According to PBEsol+SOC, Ni3Cu (space group R-3m, #166) has a D(E) averaged from about 0.2 eV below to about 0.2 eV above EF of 1.377 states/eV per atom, a largest single-site spin moment (m_max) of 0.601 μ_B and a highest atom-resolved orbital moment mL in absolute value of 0.047 μ_B.

At the HSE06 level, Ti3AgS6(11-20) surface (space group R-3, #148) (11.7 Å film) shows a D(E) averaged from about 0.2 eV below to about 0.2 eV above EF of 0.276 states/eV per atom.

At the HISS level, FePd3Cu(100) surface (space group Cmcm, #63) (3.9 Å film) shows a D(E) averaged from about 0.2 eV below to about 0.2 eV above EF of 0.308 states/eV per atom and a largest single-site spin moment (m_max) of 3.595 μ_B.

According to PBEsol, a slab model of the (100) surface of ZrAuCu (about 8 Å thick, with Pt for the outermost Au) (remark: doubtful) has a D(E) averaged from about 0.2 eV below to about 0.2 eV above EF of 0.828 states/eV per atom and a largest single-site spin moment (m_max) of 0.262 μ_B.

According to r²SCAN+SOC, the (010) surface of SrLa7 (space group Immm) (11.4 Å film) has a D(E) averaged from about 0.2 eV below to about 0.2 eV above EF of 1.398 states/eV per atom.

According to HSEsol, a slab model of the (100) surface of MgZrSb (about 11 Å thick (on the ordered crystal's own axes), with In for the outermost Mg) has a D(E) averaged from about 0.2 eV below to about 0.2 eV above EF of 0.407 states/eV per atom.

According to mTASK, a nanosheet of NbSn3S8 (space group P2/m, #10) (1 layer) (remark: doubtful: the cells may differ in a second way, such as a distortion that only some of them made, so their differences needn't come from the stated change) has a D(E) averaged from about 0.2 eV below to about 0.2 eV above EF of 0.156 states/eV per atom.

According to HSE06, the (101) surface of Fe3B2 (space group P4/mbm) (7.5 Å film) has a D(E) averaged from about 0.2 eV below to about 0.2 eV above EF of 0.268 states/eV per atom, a spin polarisation near the Fermi level of -6.89 % and a largest single-site spin moment (m_max) of 3.072 μ_B.

According to BEEF-vdW, YCoSi(100) surface (space group P4/nmm, #129) (7.8 Å film) has a D(E) averaged from about 0.2 eV below to about 0.2 eV above EF of 0.656 states/eV per atom.

According to BEEF-vdW, Sc6IrCo5(010) surface (space group Cmmm, #65) (6.6 Å film) has a D(E) averaged from about 0.2 eV below to about 0.2 eV above EF of 1.079 states/eV per atom, a spin polarisation near the Fermi level of -43.06 % and a largest single-site spin moment (m_max) of 0.833 μ_B.

According to r²SCAN, A15 iron(001) surface (7.2 Å film) has a D(E) averaged from about 0.2 eV below to about 0.2 eV above EF of 0.727 states/eV per atom, a spin polarisation near the Fermi level of -67.80 % and a largest single-site spin moment (m_max) of 3.094 μ_B.

According to r²SCAN+SOC, the (001) surface of Nb2Sn (space group I4/mmm) (9.1 Å film) has a D(E) averaged from about 0.2 eV below to about 0.2 eV above EF of 0.881 states/eV per atom.

At the SG4 level, SrAu2ZnSn(100) surface (space group I-4m2, #119) (11.0 Å film) shows a D(E) averaged from about 0.2 eV below to about 0.2 eV above EF of 0.465 states/eV per atom.

At the TM level, Hf2TiMoN2 (space group Amm2) shows a D(E) averaged from about 0.2 eV below to about 0.2 eV above EF of 0.519 states/eV per atom.

At the HSE06 level, ordered NbW0.5Mo0.5 (space group P4/mmm, #123) shows a D(E) averaged from about 0.2 eV below to about 0.2 eV above EF of 0.528 states/eV per atom and a Fermi-surface average of vF of 8.345 10⁵ m/s.

According to PBEsol, the (0001) surface of Cu2Sn3 (space group P63/mmc) (12.6 Å film) has a D(E) averaged from about 0.2 eV below to about 0.2 eV above EF of 0.514 states/eV per atom.

According to r²SCAN+SOC, ZrPd4Zn5(110) surface (space group P4/mmm, #123) (6.5 Å film) (remark: doubtful) has a D(E) averaged from about 0.2 eV below to about 0.2 eV above EF of 0.376 states/eV per atom.

At the r²SCAN level, Ni2AuSn4(11-20) surface (space group R-3m, #166) (6.3 Å film) shows a D(E) averaged from about 0.2 eV below to about 0.2 eV above EF of 0.565 states/eV per atom.

At the HSE06 level, the (101) surface of Ca5Zn4Ga (space group P4/mmm) (14.2 Å film) shows a D(E) averaged from about 0.2 eV below to about 0.2 eV above EF of 0.515 states/eV per atom.

According to r²SCAN+SOC, NbRh3(111) surface (space group Pm-3m, #221) (11.1 Å film) has a D(E) averaged from about 0.2 eV below to about 0.2 eV above EF of 0.847 states/eV per atom.

At the HSE12s level, LaNiCu2(001) surface (space group P-1, #2) (12.0 Å film) shows a D(E) averaged from about 0.2 eV below to about 0.2 eV above EF of 0.537 states/eV per atom.

According to SOGGA, CaIrFeGe2 (space group I-4m2, #119) has a D(E) averaged from about 0.2 eV below to about 0.2 eV above EF of 0.716 states/eV per atom, a spin polarisation near the Fermi level of -53.73 % and a largest single-site spin moment (m_max) of 0.931 μ_B.

At the PBEsol level, orthorhombic rhodium germanide(001) surface (6.5 Å film) shows a D(E) averaged from about 0.2 eV below to about 0.2 eV above EF of 0.495 states/eV per atom.

At the LDA level, the (100) surface of SrPdAuSn2 (space group P4/nmm) (9.3 Å film) shows a D(E) averaged from about 0.2 eV below to about 0.2 eV above EF of 0.551 states/eV per atom.

According to HSE06, a slab model of the (10-10) surface of Hf2ZnC (about 8 Å thick (on the ordered crystal's own axes)) has a D(E) averaged from about 0.2 eV below to about 0.2 eV above EF of 0.514 states/eV per atom.

According to r²SCAN, Ti5Ru4Pd (space group P4/mmm, #123) has a D(E) averaged from about 0.2 eV below to about 0.2 eV above EF of 0.654 states/eV per atom.

At the LDA level, the (10-10) surface of YAgAl4Ge2 (space group R-3m) (3.6 Å film) shows a D(E) averaged from about 0.2 eV below to about 0.2 eV above EF of 0.591 states/eV per atom.

According to PBEsol, a (100) film of YPdAs (about 14 Å thick (on the ordered crystal's own axes), with Lu for the outermost Y) has a D(E) averaged from about 0.2 eV below to about 0.2 eV above EF of 0.284 states/eV per atom.

According to PBEsol, a slab model of the (110) surface of TiNbVIr (about 13 Å thick, with Pt for the outermost Ir) has a D(E) averaged from about 0.2 eV below to about 0.2 eV above EF of 0.859 states/eV per atom.

According to r²SCAN+rVV10, MgHf2Ir3 (space group P4/mmm, #123) has a D(E) averaged from about 0.2 eV below to about 0.2 eV above EF of 0.383 states/eV per atom.

According to rev-vdW-DF2, Mg2Ir3Sb(10-10) surface (space group P-3m1, #164) (15.3 Å film) has a D(E) averaged from about 0.2 eV below to about 0.2 eV above EF of 0.380 states/eV per atom.

According to PBEsol, a slab model of the (100) surface of VW (about 8 Å thick, with Ti for the outermost V) has a D(E) averaged from about 0.2 eV below to about 0.2 eV above EF of 1.234 states/eV per atom.